- FeNiCu2 (space group P4mm): r2SCAN+rVV10 E_f 0.03 eV atom⁻¹
- AlBN2 (space group Pm), at 10 GPa: r2SCAN+rVV10 wavenumber of the lowest-lying optical phonon at the Brillouin zone centre (negative if imaginary) 445.8 cm-1, average κL at 300 K 155.5 W m⁻¹ K⁻¹, phonon thermal conductivity κph in the plane normal to c at 300 K 165.3 W m⁻¹ K⁻¹, directionally averaged lattice thermal conductivity at 300 K without isotope scattering 160.0 W m⁻¹ K⁻¹